Simulation summary

baddeleyite-type HfO$_2$, Te-for-O substitution (Te$_{\mathrm{O}}$), O site with Hf coordination number 4 and average bond distance 2.20 Å, supercell moment 1 μB for charge +5, 0 μB for charge +4, metastable atomic arrangement for charge +5 | DD-r2SCAN (remark: it has rearranged away from the named sites; one charge is never the lowest (negative U); an unsure charge correction; the host also self-traps holes; such barriers missed their lab check, and real ones can be far lower) | classical thermal barrier for hole capture from the 1D configuration-coordinate model, starting charge state +4: 0.01 eV | Marcus barrier height for hole trapping at the defect with charge +4: 0.00 eV